Calculated properties

Crystal & Symmetry & Case & Theory & Remark & Result \\
\hline
rhombohedral BaTiO3 & - & magnesium-on-titanium substitution (Mg_{Ti}) & r²SCAN with HSE06 band edges & a further charge may be stable & most positive stable charge state 0.00 e; lowest stable charge state -2 e \\
cubic ordered AlSb$_{0.75}$As$_{0.25}$ & #215 & Bi substitutional on Al, an ordered alloy & DD-RSH-CAM & a charge may not be stable & most positive stable charge state 2 e \\